Calculated properties

- Si(OSiH₃)(SiH₃)₂-H + NH₂O⁻ (Si-H cleavage in water, Si native oxide cluster model), 3 further explicit waters, etchant at 1 mol/L, an alternative to the lowest path found, associative path: r2SCAN-D4/SMD//B3LYP-D4 (remark: this method missed its lab check) Gibbs energy barrier at 25 °C (largest rise from the reactants or any minimum reached first) 52.9 kJ/mol
- the aqueous cleavage of the Si-C bond of Si(OH)F2-CH2SiH3 (a cluster model of SiC or SiCO) by water (helped by NH3), 3 further explicit waters, etchant at 1 mol/L, associative path: ωB97M-V/SMD//B3LYP-D4 (remark: this method missed its lab check) Gibbs energy barrier at 25 °C (largest rise from the reactants or any minimum reached first) 136.8 kJ/mol, log10 of the Eyring rate per bond in s⁻¹ (25 °C, 1 mol/L of etchant) -11.2, log10 of the second-order Eyring rate constant per bond in L mol⁻¹ s⁻¹ (25 °C, dilute limit) -10.1
- the aqueous cleavage of the Si-O bond of Si(OSiH3)2(OH)-OH (a cluster model of SiO2) by HO2⁻ (keeping its O-O bond), 3 further explicit waters, etchant at 1 mol/L, associative path: PBE0-D3(BJ)/SMD//B3LYP-D4 (remark: this method missed its lab check) Gibbs energy barrier at 25 °C (largest rise from the reactants or any minimum reached first) 75.5 kJ/mol, log10 of the Eyring rate per bond in s⁻¹ (25 °C, 1 mol/L of etchant) -0.4
- aqueous Si-O scission with HF as the etching species (Si(OH)F₂-OSiH₃ cluster for SiO₂), 4 further explicit waters, etchant at 1 mol/L, associative path: ωB97M-V/SMD//B3LYP-D4 (remark: this method missed its lab check) Gibbs energy barrier at 25 °C (largest rise from the reactants or any minimum reached first) 37.6 kJ/mol, log10 of the Eyring rate per bond in s⁻¹ (25 °C, 1 mol/L of etchant) 6.2, log10 of the second-order Eyring rate constant per bond in L mol⁻¹ s⁻¹ (25 °C, dilute limit) 6.2
- the aqueous cleavage of the Si-O bond of Si(OSiH3)F2-OSiH3 (a cluster model of SiO2) by OH⁻, 4 further explicit waters, etchant at 1 mol/L, associative path: ωB97M-V/C-PCM//B3LYP-D4 (remark: this method missed its lab check) Gibbs energy barrier at 25 °C (largest rise from the reactants or any minimum reached first) 65.5 kJ/mol, log10 of the Eyring rate per bond in s⁻¹ (25 °C, 1 mol/L of etchant) 1.3
- aqueous SiF₃-OGe(OH)₃ + H₃PO₄ reaction (Si–O cleavage, SiGe oxide cluster model), 3 further explicit waters, etchant at 1 mol/L, an alternative to the lowest path found, associative path: PBE0-D3(BJ)/SMD//B3LYP-D4 (remark: this method missed its lab check) Gibbs energy barrier at 25 °C (largest rise from the reactants or any minimum reached first) 54.0 kJ/mol
- H₂F₃⁻ pathway for Si–O cleavage of the SiO_xN_y model cluster Si(NH₂)₃-OSiH₃ in water, 3 further explicit waters, etchant at 1 mol/L, an alternative to the lowest path found, associative path: ωB97M-V/SMD//B3LYP-D4 (remark: this method missed its lab check) Gibbs energy barrier at 25 °C (largest rise from the reactants or any minimum reached first) 86.4 kJ/mol
- the aqueous cleavage of the Si-O bond of Si(OSiH3)(OH)2-OSiH3 (a cluster model of SiO2) by HF2⁻, 6 further explicit waters, etchant at 1 mol/L, associative path: PBE0-D3(BJ)/SMD//B3LYP-D4 (remark: this method missed its lab check) Gibbs energy barrier at 25 °C (largest rise from the reactants or any minimum reached first) 45.9 kJ/mol, log10 of the Eyring rate per bond in s⁻¹ (25 °C, 1 mol/L of etchant) 4.7